Computed values

According to DFT (r2SCAN), Ga4N3F3 (Cm) (remark: doubtful) has a hole effective mass mh* harmonically averaged over directions of 4.959 m_0.
At the DFT (r2SCAN) level, In5GaAlN7 (R3m) (-1.5% uniaxial strain along [0001], other dimensions held) (remark: doubtful) shows a hole effective mass mh* harmonically averaged over directions of 0.672 m_0.
According to DFT-LDA, K2NiF4-type Ca2GeO4 (I4/mmm) (+0.75% biaxial strain in the (001) plane) has a hole effective mass mh* harmonically averaged over directions of 1.195 m_0, a strain-induced change in total energy of 1.003 meV atom⁻¹ and a half-trace of the in-plane stress tensor (compression negative) of 2.134 GPa.
According to DFT (PBEsol), Ba2CN2Cl2 (C2/m) (on the lattice of Eu2CN2Cl2) has a hole effective mass mh* harmonically averaged over directions of 3.021 m_0.
At the DFT (r2SCAN) level, KRbCd2Ir2Cl12 (C2) (-1% uniaxial strain along [100]) (remark: doubtful) shows a hole effective mass mh* harmonically averaged over directions of 2.976 m_0.
At the DFT (r2SCAN) level, ScInGaAlS6 (R3) shows a hole effective mass mh* harmonically averaged over directions of 0.528 m_0, a shear modulus (VRH average) of 31.98 GPa, a VRH Young's modulus of 83.70 GPa, an elastic constant C11 of 131.8 GPa and an elastic constant C12 of 60.40 GPa.
At the DFT (PBEsol) level, InAlSb2 (P-4m2) (at 2 GPa) shows a hole effective mass mh* harmonically averaged over directions of 0.107 m_0.
At the rVV10 level, C6H6BrN (P2_1/m) (remark: doubtful) shows a hole effective mass mh* harmonically averaged over directions of 4.573 m_0.
According to DFT (PBEsol), sodium chloride has a hole effective mass mh* harmonically averaged over directions of 1.253 m_0.
According to TASK, LiAgSc2Se4 (I-4) (remark: doubtful) has a hole effective mass mh* harmonically averaged over directions of 2.103 m_0.
At the DFT (r2SCAN) level, Ag2CdZn3Ga2S8 (P1) (at 2 GPa) shows a hole effective mass mh* harmonically averaged over directions of 0.569 m_0.
At the vdW-DF2 level, ordered Al0.5Ga0.5Se (Cm) shows a hole effective mass mh* harmonically averaged over directions of 0.399 m_0.
At the DFT (r2SCAN) level, KZnSbBr2Cl4 (C2) shows a hole effective mass mh* harmonically averaged over directions of 2.803 m_0.
At the DFT (r2SCAN) level, ordered Ga0.8Al0.2As (I-4) shows a hole effective mass mh* harmonically averaged over directions of 0.152 m_0.
According to WC, Na2LaYSe4 (P2/m) has a hole effective mass mh* harmonically averaged over directions of 0.538 m_0.
At the DFT (r2SCAN) level, Sc4In3N7 (I4/mmm) (+0.5% biaxial strain in the (001) plane) shows a hole effective mass mh* harmonically averaged over directions of 0.513 m_0, a strain-induced change in total energy of 0.500 meV atom⁻¹ and a half-trace of the in-plane stress tensor (compression negative) of 1.776 GPa.
According to SOGGA11, TiSOCl6 (P-1) (-2% biaxial strain in the (001) plane) has a hole effective mass mh* harmonically averaged over directions of 2.889 m_0.
At the r²SCAN+D3(BJ) level, C6H5ClN2 (P-1) (remark: doubtful) shows a hole effective mass mh* harmonically averaged over directions of 4.019 m_0.
At the DFT-LDA level, RbKCdTe (F-43m) shows a hole effective mass mh* harmonically averaged over directions of 0.375 m_0, a shear modulus (VRH average) of 10.28 GPa, a VRH Young's modulus of 26.17 GPa, an elastic constant C11 of 27.10 GPa and an elastic constant C12 of 15.25 GPa.
At the PBEsol+D3(BJ) level, a two-dimensional (2D) nanosheet of indium monoselenide shows a hole effective mass mh* harmonically averaged over directions of 3.618 m_0.
At the SCAN+rVV10 level, Ga3AlPAs3 (P3m1) (+1% biaxial strain in the (10-10) plane) shows a hole effective mass mh* harmonically averaged over directions of 0.173 m_0.
At the DFT (PBEsol) level, MgZn5S4Se2 (P3m1) shows a hole effective mass mh* harmonically averaged over directions of 0.394 m_0.
According to optB88-vdW, AgAuS (Ima2) (P1 order with 50% unlike pairs) has a hole effective mass mh* harmonically averaged over directions of 0.321 m_0.
According to rev-vdW-DF2, Al6Te2Se3S (P3m1) (+1% biaxial strain in the (0001) plane) has a hole effective mass mh* harmonically averaged over directions of 0.378 m_0, a strain-induced change in total energy of 1.556 meV atom⁻¹ and a half-trace of the in-plane stress tensor (compression negative) of 0.978 GPa.
According to LAK, La2GeBr2 (P-3m1) has a hole effective mass mh* harmonically averaged over directions of 0.969 m_0.
According to r²SCAN+D3(BJ), C12H12N2Te2 (P-1) has a hole effective mass mh* harmonically averaged over directions of 1.268 m_0.
At the HSE06+D3(BJ) level, C26H10N4O4 (P-1) (remark: doubtful) shows a hole effective mass mh* harmonically averaged over directions of 0.842 m_0.
According to DFT-LDA, La2ScInO6 (P2_1/c) (at 6 GPa) (remark: doubtful) has a hole effective mass mh* harmonically averaged over directions of 1.264 m_0.
According to DFT (PBEsol), SrCaS2O8 (R-3) (+1.6% uniaxial strain along [0001], other dimensions held) has a hole effective mass mh* harmonically averaged over directions of 2.672 m_0, a strain-induced change in total energy of 0.304 meV atom⁻¹ and a σ (uniaxial, tension positive) of 1.045 GPa.
At the HSE06+D3(BJ) level, C14H20MnN2S10 (P-1) shows a hole effective mass mh* harmonically averaged over directions of 1.547 m_0, a shear modulus (VRH average) of 4.79 GPa, a VRH Young's modulus of 12.52 GPa, a largest local spin magnetic moment μ_spin of 4.567 Bohr magnetons and a Voigt-Reuss-Hill Poisson ratio ν_VRH of 0.306.
At the DFT (PBEsol) level, Rb2KAu3Sb2 (R-3m) (on the lattice of Rb2KAg3Sb2) (remark: doubtful) shows a hole effective mass mh* harmonically averaged over directions of 0.522 m_0.
At the SG4 level, C14H14I6Sn (Cc) (remark: doubtful) shows a hole effective mass mh* harmonically averaged over directions of 1.021 m_0.